First-principles data

Crystal  Symmetry  Theory  Density [g/cm³]
CoNi6Cu2  P-6m2  r²SCAN  9.16